First-principles data

## BiMg14Mn [P-6m2], V_{Mg}⁰ defect (next to 12 Mg), 32-atom cell
HSE03 results
electronic DOS in a window of about ±0.4 eV centered on the Fermi energy: 0.407 states/eV per atom
spin polarization near EF: -6.74 %
net μ_spin per cell: 8.117 μB
maximum site-projected spin moment: 4.594 μB

## AsSb2SeTe [C2/m]
HSE06+D3(BJ) results
electronic DOS in a window of about ±0.4 eV centered on the Fermi energy: 0.090 states/eV per atom

## AlNi3U2 [P63/mmc]
PBEsol results
electronic DOS in a window of about ±0.4 eV centered on the Fermi energy: 1.794 states/eV per atom
spin polarization near EF: 17.94 %
maximum site-projected spin moment: 0.809 μB

## AuHoNi4 [F-43m]
AM05+U results
electronic DOS in a window of about ±0.4 eV centered on the Fermi energy: 1.209 states/eV per atom
spin polarization near EF: 7.42 %
maximum site-projected spin moment: 3.970 μB

## La4PdAg3 [Pmm2], neutral La vacancy (next to 6 Ag and 1 Pd), 32-atom cell
PBEsol results
electronic DOS in a window of about ±0.4 eV centered on the Fermi energy: 0.967 states/eV per atom

## BaFO2 [R3m], P_{O} defect (4-fold site), 1 in 16
HSE06 results
remark: doubtful: the cells may differ in a second way, such as a distortion that only some of them made, so their differences needn't come from the stated change
electronic DOS in a window of about ±0.4 eV centered on the Fermi energy: 0.424 states/eV per atom

## Mg3AuAg2 [P-3m1], neutral Mg vacancy (next to 7 Ag and 1 Au), 36-atom cell
HISS results
electronic DOS in a window of about ±0.4 eV centered on the Fermi energy: 0.239 states/eV per atom

## MoO8W3 [Cm], V_{W}⁰ defect (site 1 of 3), 36-atom cell
PBEsol results
electronic DOS in a window of about ±0.4 eV centered on the Fermi energy: 0.309 states/eV per atom